Relaxed structures from a DFT study of Hacac adsorbed on Ir(100)

They can include metastable forms and reference structures, such as a clean host or a free molecule. Learned potentials proposed many of the starting structures, and made any amorphous part.

A slab (C5H8Ir80O2), relaxed in rev-vdW-DF2 with the first 48 atoms held:
95
Lattice="10.9144 0 0 0 10.9144 0 0 0 25" pbc="T T F"
Ir 0 0 6
Ir 2.729 0 6
Ir 5.457 0 6
Ir 8.186 0 6
Ir 0 2.729 6
Ir 2.729 2.729 6
Ir 5.457 2.729 6
Ir 8.186 2.729 6
Ir 0 5.457 6
Ir 2.729 5.457 6
Ir 5.457 5.457 6
Ir 8.186 5.457 6
Ir 0 8.186 6
Ir 2.729 8.186 6
Ir 5.457 8.186 6
Ir 8.186 8.186 6
Ir 1.364 1.364 7.929
Ir 4.093 1.364 7.929
Ir 6.822 1.364 7.929
Ir 9.55 1.364 7.929
Ir 1.364 4.093 7.929
Ir 4.093 4.093 7.929
Ir 6.822 4.093 7.929
Ir 9.55 4.093 7.929
Ir 1.364 6.822 7.929
Ir 4.093 6.822 7.929
Ir 6.822 6.822 7.929
Ir 9.55 6.822 7.929
Ir 1.364 9.55 7.929
Ir 4.093 9.55 7.929
Ir 6.822 9.55 7.929
Ir 9.55 9.55 7.929
Ir 0 0 9.859
Ir 2.729 0 9.859
Ir 5.457 0 9.859
Ir 8.186 0 9.859
Ir 0 2.729 9.859
Ir 2.729 2.729 9.859
Ir 5.457 2.729 9.859
Ir 8.186 2.729 9.859
Ir 0 5.457 9.859
Ir 2.729 5.457 9.859
Ir 5.457 5.457 9.859
Ir 8.186 5.457 9.859
Ir 0 8.186 9.859
Ir 2.729 8.186 9.859
Ir 5.457 8.186 9.859
Ir 8.186 8.186 9.859
Ir 4.082 1.35 11.83
Ir 9.561 1.349 11.83
Ir 1.364 1.361 11.824
Ir 6.823 1.369 11.808
Ir 1.363 4.093 11.799
Ir 4.106 4.093 11.797
Ir 6.826 4.093 11.812
Ir 9.546 4.092 11.809
Ir 1.362 6.824 11.818
Ir 4.081 6.838 11.824
Ir 6.82 6.816 11.807
Ir 9.553 6.83 11.825
Ir 6.817 9.55 11.804
Ir 9.55 9.545 11.837
Ir 1.362 9.553 11.845
Ir 4.063 9.556 11.853
Ir 5.483 0.003 13.639
Ir 8.163 0.003 13.636
Ir 5.462 2.732 13.634
Ir 8.186 2.73 13.636
Ir 0 2.756 13.629
Ir 2.738 2.762 13.624
Ir 0.001 5.44 13.629
Ir 2.735 5.428 13.625
Ir 5.46 5.453 13.634
Ir 8.185 5.456 13.636
Ir 5.48 8.182 13.636
Ir 8.163 8.18 13.637
Ir 2.768 0.047 13.715
Ir 10.896 0.05 13.749
Ir 2.777 8.126 13.701
Ir 10.908 8.148 13.725
C 0.786 0.003 15.738
C 0.673 8.322 15.709
C 0.046 9.653 15.704
O 2.175 10.821 15.698
O 2.117 8.36 15.751
H 2.35 9.38 15.877
H 9.949 9.682 16.114
H 0.726 2.065 16.333
H 0.578 6.304 16.436
H 9.979 7.229 16.641
C 0.309 1.099 16.659
H 10.128 1.169 16.664
C 0.16 7.291 16.684
H 0.67 0.895 17.683
H 0.474 7.558 17.708

A slab (C5H8Ir80O2), relaxed in rev-vdW-DF2 with the first 48 atoms held:
95
Lattice="10.9144 0 0 0 10.9144 0 0 0 25" pbc="T T F"
Ir 0 0 6
Ir 2.729 0 6
Ir 5.457 0 6
Ir 8.186 0 6
Ir 0 2.729 6
Ir 2.729 2.729 6
Ir 5.457 2.729 6
Ir 8.186 2.729 6
Ir 0 5.457 6
Ir 2.729 5.457 6
Ir 5.457 5.457 6
Ir 8.186 5.457 6
Ir 0 8.186 6
Ir 2.729 8.186 6
Ir 5.457 8.186 6
Ir 8.186 8.186 6
Ir 1.364 1.364 7.929
Ir 4.093 1.364 7.929
Ir 6.822 1.364 7.929
Ir 9.55 1.364 7.929
Ir 1.364 4.093 7.929
Ir 4.093 4.093 7.929
Ir 6.822 4.093 7.929
Ir 9.55 4.093 7.929
Ir 1.364 6.822 7.929
Ir 4.093 6.822 7.929
Ir 6.822 6.822 7.929
Ir 9.55 6.822 7.929
Ir 1.364 9.55 7.929
Ir 4.093 9.55 7.929
Ir 6.822 9.55 7.929
Ir 9.55 9.55 7.929
Ir 0 0 9.859
Ir 2.729 0 9.859
Ir 5.457 0 9.859
Ir 8.186 0 9.859
Ir 0 2.729 9.859
Ir 2.729 2.729 9.859
Ir 5.457 2.729 9.859
Ir 8.186 2.729 9.859
Ir 0 5.457 9.859
Ir 2.729 5.457 9.859
Ir 5.457 5.457 9.859
Ir 8.186 5.457 9.859
Ir 0 8.186 9.859
Ir 2.729 8.186 9.859
Ir 5.457 8.186 9.859
Ir 8.186 8.186 9.859
Ir 1.376 1.354 11.825
Ir 4.088 1.366 11.822
Ir 6.825 1.364 11.831
Ir 9.553 1.365 11.822
Ir 1.362 4.096 11.806
Ir 4.113 4.08 11.835
Ir 6.825 4.078 11.836
Ir 9.536 4.084 11.829
Ir 1.357 6.823 11.813
Ir 4.088 6.81 11.81
Ir 6.82 6.813 11.802
Ir 9.557 6.827 11.806
Ir 4.084 9.535 11.804
Ir 6.829 9.545 11.813
Ir 1.374 9.561 11.832
Ir 9.536 9.571 11.841
Ir 10.905 0.003 13.646
Ir 0.016 2.733 13.634
Ir 2.705 2.75 13.629
Ir 0.002 5.461 13.64
Ir 2.727 5.459 13.635
Ir 5.457 5.474 13.644
Ir 8.188 5.493 13.632
Ir 0.001 8.183 13.642
Ir 2.729 8.169 13.635
Ir 5.45 8.167 13.626
Ir 8.181 8.166 13.638
Ir 5.447 10.874 13.634
Ir 8.227 2.81 13.691
Ir 2.696 10.909 13.695
Ir 8.178 10.861 13.697
Ir 5.416 2.72 13.751
O 7.862 1.527 15.376
C 5.096 0.273 15.651
C 5.414 1.735 15.715
C 6.769 2.236 15.746
O 3.637 0.14 15.835
H 3.471 10.12 16.092
H 4.716 2.318 16.331
H 8.009 3.882 16.41
H 5.545 9.245 16.503
H 6.893 10.396 16.549
C 7.073 3.381 16.684
H 6.257 4.116 16.684
C 5.804 10.305 16.659
H 7.179 2.965 17.702
H 5.521 10.605 17.684
